Calculated properties

transition-state theory on rev-vdW-DF2//r²SCAN+rVV10 (no better than guessing on published processes) predicts that the initial uptake of MoCl5 after the inhibitor butanal (100 Pa; a layer with a one-molecule gap in each cell wherever it stays) on clean C54 TiSi₂(001) versus amorphous SiO₂ with 4.1 OH groups per nm² (P_prec = 10 Pa) (remark: this method missed its lab check on sticking probabilities; first steps on ideal surfaces, not a film's selectivity; one patch of a glass that a learned potential made; the slab has a lower form; this approach missed its lab check on selectivity) has a log₁₀ of the uptake selectivity ratio, TiSi₂(001) over SiO₂, at 250 °C of 2.0.